Simulation summary

crystal  symmetry  theory  volume [Å³/atom]
SrZnSi3  #107  PBE  19.6